compound  space group  method  maximum ρλ over the transport axes [×10⁻¹⁶ Ω m²]  spin polarization of the current [%]
PdSc6Zn3  P21/m, monoclinic  r2SCAN  42.7  -12